ordered In0.25Al0.75Sb (P-43m)
functional: the study of doping limits (r2SCAN+rVV10, against HSE06's band edges)
n-type doping limit below the conduction band minimum: -0.06 eV
p-type pinning energy relative to the VBM: -0.49 eV
lower of the n-type and p-type doping limits: -0.49 eV

Hg2Ru2O7 pyrochlore
functional: r2SCAN+rVV10
mass density: 8.98 g/cm³
energy relative to competing phases: -65 meV atom⁻¹
cohesive energy: 4.08 eV atom⁻¹